Calculated properties

Within HSEsol, Pt10SeS7 (space group P1) is found to have a calculated electronic band gap of 0.0 eV. NbGe2 (space group I4/mmm) (+0.75% biaxial strain in the (001) plane) was studied in DFT-HSE06, where its calculated electronic band gap equals 0.0 eV. In the lab, unstrained NbGe2 (CrSi2 type, P6222) shows a band gap of 0 eV (metallic, no gap). Within DFT-r2SCAN, GeI3 (space group R-3) (at 2 GPa) is found to have a calculated electronic band gap of 1.9 eV. Within DFT-HSE06, HfZr4C4 (space group I4/m) is found to have a calculated electronic band gap of 0.0 eV.